Simulation summary

hybrid DFT (HSE06) predicts that C on O's site in α-quartz SiO2 (P3221) (charge -1, spin 1/2, about C1 symmetry, nucleus: O with 2 Si at 1.61 to 1.66 Å, 2.77 Å from the atom with the most spin) has an isotropic ¹⁷O hyperfine coupling a of -3.12 MHz, an axial ¹⁷O hyperfine coupling b (A∥ = a + 2b) of -2.77 MHz, a quadrupole coupling eQVzz/h of ¹⁷O of -4.80 MHz, a field-gradient asymmetry η of 0.22, a net spin on the atom (in its Voronoi cell) of 0.015 electrons and a net p spin on the atom (in its PAW sphere) of 0.011 electrons.
RPBE on rescaled r2SCAN geometries predicts that (111) cleavage through a layer of interstitial H in Rh (Fm-3m, No. 225) (Γ_H = 4.0 nm⁻² (1 per 4 primitive 2D cells), cell charge q = 0, cleaved between atomic planes spaced by 2.19 Å) (remark: not checked against measurements; may be of another magnetic state) has a change in the rigid work of separation per H atom (from the pure crystal's) of -0.63 eV, a peak traction (in rigid separation, estimated at r2SCAN's peak opening) of 27.7 GPa and a relative change in the peak traction (from the pure crystal's, estimated at r2SCAN's peak opening) of -7.2 %.
transition-state theory on rev-vdW-DF2//r2SCAN+rVV10 (no better than guessing on published processes) gives the initial uptake of tetrakis(ethylmethylamido)hafnium after the inhibitor 3-hexyne (100 Pa; a layer with a one-molecule gap in each cell wherever it stays) on bare copper(111) versus amorphous SiO2, OH coverage 4.1 nm⁻² (precursor supplied at 10 Pa) (remark: this method missed its lab check on sticking probabilities; first steps on ideal surfaces, not a film's selectivity; one patch of a glass that a learned potential made; the slab has a lower form; this approach missed its lab check on selectivity; uptake on Cu(111) is rough; uptake on SiO2 may be too high) a log10 of the uptake rate on Cu(111) over that on SiO2 (150 °C) of 0.0, a log10 of the uptake rate on Cu(111) over that on SiO2 (250 °C) of -11.1 and a log10 of the uptake rate on Cu(111) over that on SiO2 (350 °C) of -1.5.
r2SCAN molecular dynamics predicts that one impact of a neutral 6.8 eV Xe atom on bare Pt(111) (incident at 30° from the normal, on a line that passes 1.73 Å from Pt at the top and 1.21 Å from Pt at the top, slab at 0 K) (remark: one trajectory, not a mean) has a greatest depth of the Xe (below the host's highest atom, negative above it) of -1.61 Å, a closest approach of the projectile to any Pt atom of 2.22 Å and a greatest recoil energy of any of the slab's Pt atoms of 1.44 eV.
hybrid DFT (HSE06) gives interstitial Au in ZrO2 (Pca21) (remark: a lower state may be missing; the carriers may be the host's own; a charge may not be stable; a further charge may be stable; this method missed its lab check) a highest stable charge of 4 e.
transition-state theory on PBEsol with r2SCAN+rVV10's prefactor gives a single Cu adatom at a B step (with a triangular microfacet), with Mg in every second site of its edge, of Cu(111) (remark: the same calculation in r2SCAN+rVV10 missed its lab check on barriers; the adatom is metastable, as it's lower once it enters or rearranges the surface; the added element's arrangement is assumed) a rate per path of hopping along the step's foot (25 °C) of 60000 s⁻¹, a rate per path of hopping along the step's foot (100 °C) of 2.1e+06 s⁻¹, a rate per path of hopping along the step's foot (250 °C) of 1.2e+08 s⁻¹ and a rate per path of hopping along the step's foot (400 °C) of 1.1e+09 s⁻¹.
RPBE predicts that LiTaO3 (R3c) (LiNbO3-type structure, in shear on (01-12) along [0-111], other stresses relaxed) (remark: the same calculation in r2SCAN missed its lab check) has an ideal shear strength (first peak of the true stress) of 8.42 GPa.
HSE06 on r2SCAN geometries predicts that a Ga atom (with a share of the trapped electrons; neighbours O at 1.86, 1.88 and 1.89 Å; nearest metal Ga at 2.45 Å; 1.58 Å from the defect) at an O vacancy (charge 0; the missing O was bonded to 1 In and 2 Ga; nearest metals Ga at 1.4 Å, Ga at 1.6 Å, In at 2.6 Å, In at 3.8 Å and In at 3.9 Å) in amorphous InGaO_x (In/Ga = 1/1) (remark: such values missed their lab check; a learned potential made the glass; the sign means little, as η is near 1) has a quadrupole coupling C_Q of ⁷¹Ga of 21.3 MHz and a field-gradient asymmetry η of 0.87.